Calculated properties

a free-standing (111) film of 6 cation layers cut from monoclinic (P21/c) HfO2 (bare, doped with 1 Ti for Hf per 49 Å² cell, dopants in the second cation layer) was studied in r2SCAN+rVV10 (remark: this method missed its lab check), where its segregation energy from the film's middle (negative if favorable) equals -0.133 eV per Ti.

An In atom (bonded to 6 O at 2.09 to 2.62 Å) in amorphous In-Zn oxide (In:Zn = 5:1) (defect-free, quenched sample 7) was studied in r2SCAN with semicore states (remark: such values missed their lab check, which had only other elements; a learned potential made the glass), where its quadrupole coupling C_Q of ¹¹⁵In equals -306 MHz.

rock salt AlN with P on 2.08% of the anion sites (no external stress, supercell composition Al48PN47) was studied in GGA-PBEsol (remark: not checked against measurements), where its lattice constant a equals 4.072 Å.

Within transition-state theory on HSE06-D3(BJ)//r2SCAN+rVV10, the etch step (*N)SiCl3 + HCl(g) + H2O(g) → *NH + H2O(g) + SiCl4(g) (HCl breaking the last Si-N back bond, with H2O as the proton's relay; once the site has reacted with 2 HCl) on (0001) surface of β-Si3N4 terminated by Cl (6.0 nm⁻²) and NH (6.0 nm⁻²) (cell area 1.50 nm²) (remark: r2SCAN+rVV10 missed its lab check on barriers; includes the strain of a crowded layer) is found to have a log10 of the rate constant of crossing the barrier in s⁻¹ (from the adsorbed state, 25 °C) of -14.2, a log10 of the rate constant of crossing the barrier in s⁻¹ (from the adsorbed state, 250 °C) of -3.6 and a log10 of the rate constant of crossing the barrier in s⁻¹ (from the adsorbed state, 600 °C) of 2.0.

Within G0W0@ωB97X-D3(BJ)//ωB97X-D3(BJ), gaseous MgCpBr (name: bromo(cyclopentadienyl)magnesium) (remark: not checked against measurements) is found to have a binding energy of occupied level 8 (counted from the highest, with levels of like energy grouped) of 18.5 eV, a binding energy of occupied level 9 (counted from the highest, with levels of like energy grouped) of 22.8 eV, a binding energy of occupied level 10 (counted from the highest, with levels of like energy grouped) of 23.0 eV and a binding energy of occupied level 11 (counted from the highest, with levels of like energy grouped) of 27.5 eV.

Ba on Hf's site next to S on O's site in monoclinic HfO2 (P21/c) (charge -1, spin 1/2, on the O site with 3 Hf at a mean 2.08 Å, about C1 symmetry, nucleus: O with 3 Hf at 2.10 to 2.15 Å, 2.54 Å from the atom with the most spin) was studied in r2SCAN on HSE06 geometries (remark: this charge is never the stable one; in a test radical the isotropic part was over 25% off the all-electron value), where its isotropic ¹⁷O hyperfine coupling a equals -15.7 MHz and its axial ¹⁷O hyperfine coupling b (A∥ = a + 2b) equals -8.56 MHz.

the product complex of the gas-phase ligand exchange Rh(hfac)(CO)2 + AlCl3 → RhCl(CO)2 + Al(hfac)Cl2 (singlet; hfac: hexafluoroacetylacetonate) was studied in PBE0-D3(BJ)//ωB97X-D3(BJ) (remark: not checked against measurements), where its enthalpy at 298 K relative to the separated reactants equals -157.5 kJ/mol.

Within PBE0-D3(BJ)//ωB97X-D3(BJ), the gas-phase dissociation LaCl3(NMe3) → LaCl2(NMe3) + Cl (remark: not checked against measurements) is found to have a bond dissociation energy at 0 K of 5.58 eV.

bond scission in Ta(HI)NI3* to give TaNI3* and HI* on the N-terminated ε-TaN(10-11) slab was studied in harmonic transition-state theory on rev-vdW-DF2 (remark: this method missed its lab check on barriers; only an estimate, as no saddle converged), where its log10 of the forward rate constant in s⁻¹ (200 °C) equals 6.5, its log10 of the forward rate constant in s⁻¹ (300 °C) equals 7.6, its log10 of the forward rate constant in s⁻¹ (400 °C) equals 8.4 and its log10 of the backward rate constant in s⁻¹ (300 °C, per site at unit coverages) equals -1.7.

Within GGA-PBEsol, polar orthorhombic (Pca21) HfO2 with Sc on 6.25% of the cation sites and compensating vacancies on 1.56% of the O sites ((001) film at -2% biaxial strain, one quasi-random Hf30Sc2O63 cell, uniform polarization reversal with oxygen crossing the cation planes, through Pbcm) (remark: not checked against measurements) is found to have a switching barrier of 142.6 meV per formula unit, an energy of the reversed state relative to the start, with the dopants left in place of 1.7 meV per formula unit and a spontaneous polarization (half the charge switched along c) of 66.5 μC/cm².

Within r2SCAN+rVV10, wurtzite-type ZnO with cadmium substituted on 8.33% of the cation sites ((0001) film, biaxial strain ε = -3%, one quasi-random cation arrangement in a Zn44Cd4O48 cell) is found to have a mean Bader charge of Zn of 1.29 e, a mean Bader charge of Cd of 1.21 e and a mean Bader charge of O of -1.28 e.

Within harmonic transition-state theory on RPBE//rev-vdW-DF2, AlF* + H* → Al* + HF* on Al/Ru-terminated RuAl(110) is found to have a log10 of the forward rate constant in s⁻¹ (200 °C, per site at unit coverages) of -11.3, a log10 of the forward rate constant in s⁻¹ (300 °C, per site at unit coverages) of -7.0, a log10 of the forward rate constant in s⁻¹ (400 °C, per site at unit coverages) of -4.0 and a log10 of the backward rate constant in s⁻¹ (300 °C, per site at unit coverages) of 12.9.

Within LC-ωPBE-D3(BJ)/SMD//B3LYP-D4, HF2⁻-induced splitting of Si(OH)2F-OSiH3 (SiO2 model cluster) at its Si–O bond under aqueous conditions (microsolvated by 2 extra waters, 1 mol/L etchant, associative route) (remark: this method missed its lab check) is found to have a Gibbs energy of the reactant complex relative to the separated reactants (25 °C) of 9.2 kJ/mol, a Gibbs energy of the first transition state relative to the separated reactants (Si-F forms, 25 °C) of 28.2 kJ/mol, a Gibbs energy of the first intermediate relative to the separated reactants (adduct, 25 °C) of 13.4 kJ/mol, a Gibbs energy of the second intermediate relative to the separated reactants (adduct, 25 °C) of 33.3 kJ/mol and a Gibbs energy of the product complex relative to the separated reactants (25 °C) of 3.2 kJ/mol.

The removal of one surface atom as SiI2(g) on partially I-substituted Si(110):H (one H per top Si atom, 9.6 H nm⁻² exchanged for I) (1.25 nm² supercell) was studied in RPBE//r2SCAN+rVV10 (remark: not checked against measurements; a rebuilt layer, which a real surface needn't reach; an upper bound), where its removal energy (at the easiest site found, with any ligands taken from the surface) equals 0.83 eV.

the product complex of the gas-phase reaction Hf(CH3)2Cp2 + Si(NH2)4 → Hf(CH3)2(NH2)Cp + Si(NH2)3(cyclo[CHCHCHCHCH]) (singlet; second reactant: a molecular model of an amino group; surface modeled: silicon nitride) was studied in ωB97M-V//ωB97X-D3(BJ) (remark: not checked against measurements), where its enthalpy at 298 K relative to the separated reactants equals 95.7 kJ/mol.

Within GGA-PBEsol, the band of the O-H stretch of hydrogen-bonded OH bonded to Si (the higher in wavenumber of 2 such; one mode per cell) at the reacting site after the step Ge-O-H* + Hf(NMe2)4 → Ge-O-Hf(NMe2)3* + HNMe2 (earlier: GeCl4 binds at O-H and loses Cl as HCl, then H2O replaces the grafted group's Cl with OH, releasing HCl (three times)) on α-cristobalite SiO2(101) with a single-silanol density of 4.9 nm⁻² (1.6 nm² surface cell) (remark: the product may have lower forms) is found to have a mean length of the stretching bonds of 1.002 Å.

Within HSE06 ΔSCF on r2SCAN+rVV10 geometries, a surface In atom (bonded to 3 P, and to O of the adsorbate; 0.5 Å below the adsorbate-free surface's top heavy atom) beside intact adsorbed RuO4 on clean (110) surface of InP (0.68 nm⁻² coverage) (remark: its lab check passed, but had no case like this; partly dissociated, with a bond stretched by over 18%; at best metastable, as a reacted form is lower) is found to have a core-level In 3d5/2 binding-energy shift (relative to the substrate's own line) of 0.29 eV.

gaseous Mo(MeCp)(CO)2(NO) (name: dicarbonyl(methylcyclopentadienyl)(nitrosyl)molybdenum) was studied in binary-encounter-Bethe (BEB) theory on G0W0 levels//ωB97X-D3(BJ) (remark: not checked against measurements), where its peak total electron-impact ionization cross section equals 29.6 Å² and its electron energy at the peak of the ionization cross section equals 78 eV.

an Al3V(101) slab (I4/mmm) (D022 structure, 17.0 Å slab, relaxed in the 1×1 cell, cut between atomic planes 0.85 Å apart, with Al outermost on both sides) was studied in r²SCAN (remark: r2SCAN probably overstates the clean faces' magnetism), where its work function (the lower of its 2 distinct values) equals 3.81 eV and its work function (the higher of its 2 distinct values) equals 4.78 eV.

An O atom (neighbours Ga at 1.86 Å (which has 4 O), Zn at 1.89 Å (4 O), Zn at 2.02 Å (4 O); 3.76 Å from the defect) at an O vacancy holding one H (charge -1; as H on metal; the missing O was bonded to 2 In and 1 Ga; nearest metals Ga at 2.0 Å, In at 2.4 Å, In at 2.4 Å, Zn at 3.1 Å and Ga at 3.1 Å) in In-Ga-Zn oxide (amorphous, 2:1:3 metal atomic ratio) was studied in HSE06 ΔSCF on r2SCAN geometries (remark: not checked against measurements; a learned potential made the glass; it may ionize in a larger cell; metals trap two of the electrons, and in HSE06 such forms are almost never as stable as charge +1; includes a lasting rearrangement of the glass; without the cell's charged background, about 0.2 eV higher per unit of positive charge), where its core-level O 1s binding-energy shift (relative to its element's mean in the defect-free film) equals -0.13 eV.

Ag on Zn's site next to F on O's site in wurtzite ZnO (P63mc) (charge +1, spin 1/2, about Cs symmetry, nucleus: O with 3 Zn at 1.94 to 1.99 Å and 1 Ag at 2.05 Å, 2.05 Å from the atom with the most spin, mean of 2 alike) was studied in HSE, where its principal ¹⁷O hyperfine value (smallest in size) equals 3.84 MHz, its principal ¹⁷O hyperfine value (middle in size) equals 4.20 MHz, its principal ¹⁷O hyperfine value (largest in size) equals -65.9 MHz and its core-polarization part of the isotropic ¹⁷O hyperfine coupling equals 19.8 MHz.

Within a mean-field microkinetic model on rev-vdW-DF2 (worse than guessing on published processes), three-step thermal ALD of IrAl with IrF6, Al(CH3)2Cl and H2 pulses, in that order, on IrAl(110) with mixed Al–Ir termination (doses: 10 Pa for 2 s then 100 Pa for 10 s then 100 Pa for 10 s, with 5 s purges) (remark: this model missed its lab check; saturation is unsure, as dense layers rebuild the surface; no growth of IrAl, with solid AlF3 favoured; that may be false, as this functional puts deposition too far uphill; the cycles swing, perhaps falsely, and their mean is taken) is found to have a net Al growth per cycle (200 °C) of 0.00 atoms/nm² and a net Ir growth per cycle (200 °C) of 0.045 atoms/nm².

Within r²SCAN, Mo5Si3 (I4/mcm) (W5Si3-type, uniaxial tension along [110], other stress components relaxed) is found to have a true tensile stress (at 1% tensile strain) of 3.68 GPa, a true tensile stress (at 2.5% tensile strain) of 8.62 GPa, a true tensile stress (at 5% tensile strain) of 15.5 GPa, a true tensile stress (at 7.5% tensile strain) of 20.5 GPa and a true tensile stress (at 10% tensile strain) of 24.1 GPa.

Within LAK on r2SCAN geometries, an O atom (bonded to 1 In and 2 Ga; 3.35 Å from the defect) at an O vacancy holding one H (charge -1; as H on metal; the missing O was bonded to 1 In, 1 Ga and 1 Zn; nearest metals Zn at 1.9 Å, Ga at 1.9 Å, In at 2.2 Å, Ga at 3.2 Å and In at 3.7 Å) in In-Ga-Zn oxide (amorphous, 3:2:1 metal atomic ratio) (remark: such values missed their lab check; a learned potential made the glass; metals trap two of the electrons, and in HSE06 such forms are almost never as stable as charge +1) is found to have a quadrupole coupling C_Q of ¹⁷O of 4.87 MHz.